Calculated properties

At the MACE-MPA-0 (machine-learned potential) level, NbAu3 (Fm-3m) shows an E_form of 0.00 eV atom⁻¹. At the MACE-MPA-0 (machine-learned potential) level, Mo2Ta3 (Fmmm) shows an E_form of -0.06 eV atom⁻¹.